First-principles data

LaNbRh2Sb2 (space group Pmn21) / r²SCAN / mean La Bader volume: 22.1 Å^3 / mean Nb Bader volume: 15.7 Å^3 / mean Rh Bader volume: 21.6 Å^3 / mean Sb Bader volume: 27.5 Å^3
Y2FeRh2Ir2B4 (space group Fmmm), 193Ir Mössbauer spectrum / r²SCAN / δIS (Ir, rel. to Ir metal): 0.91 mm/s
Ba2Sn3Ge2 (space group C2/m) / r²SCAN / Ge quadrupolar coupling magnitude: 8.59 MHz / Ge NQR frequency ν_NQR (highest line): 1.42 MHz
CeMnON (space group Pmc21) / r²SCAN / theoretical minimum direct band gap: 0.14 eV
Zr3Ir2PtZn3 (space group P-62m) / r²SCAN / NN Pt–Zn separation: 2.58 Å / NN Ir–Zn separation: 2.66 Å / NN Zr–Ir separation: 2.78 Å
La3PdIn12 (space group P4/mmm) / r²SCAN / product of resistivity and electron mean free path along the least favourable axis: 28.4 ×10⁻¹⁶ Ω m²
BaRhIn3Sn (space group Pmma) / r²SCAN / per-atom electron population of the occupied Ba(5p) states: 5.9 / occupied Ba 5p band centre relative to EF: -14.11 eV / per-atom electron population of the occupied Rh(4d) states: 8.5 / occupied Rh 4d band centre relative to EF: -2.62 eV / per-atom electron population of the occupied In(5s) states: 1.3 / occupied In 5s band centre relative to EF: -5.51 eV
glaserite-type Cs3NaMo2O8 / r²SCAN / per-atom electron population of the occupied Cs(5p) states: 5.9 / occupied Cs 5p band centre relative to the VBM: -5.75 eV / per-atom electron population of the occupied Mo(4d) states: 3.5 / occupied Mo 4d band centre relative to the VBM: -2.90 eV / per-atom electron population of the occupied O(2p) states: 4.9 / occupied O 2p band centre relative to the VBM: -1.24 eV
Na2CrO4 (space group Cmcm) / r²SCAN / density of states effective mass for electrons: 6.7 m_e / electron effective density of states (Nc) at 300 K: 4.4e+20 cm⁻³ / energy difference between the first and second conduction bands: 0.00 eV / hole effective mass: 4.0 m_e / density of states effective mass of holes: 3.9 m_e / VB effective density of states at 300 K: 1.9e+20 cm⁻³
AgMgF6 (space group P-31c) / r²SCAN / shear elastic modulus: 27.1 GPa / Young's modulus (Y): 67.9 GPa / lateral contraction ratio ν: 0.25 / ρ_calc: 4.20 g/cc / bulk modulus (K): 44.3 GPa / universal elastic anisotropy (AU): 0.73
CaZn5 (space group Pnma) / r²SCAN / atomic volume: 17.8 Å³ per atom
Hf6CuBi2 (space group P-62m) / r²SCAN / 5d-projected local density of states at the Fermi level per eV per hafnium atom: 0.82 / 3d-projected local density of states at the Fermi level per eV per copper atom: 0.27 / 6s-projected local density of states at the Fermi level per eV per bismuth atom: 0.011 / 6p-projected local density of states at the Fermi level per eV per bismuth atom: 0.059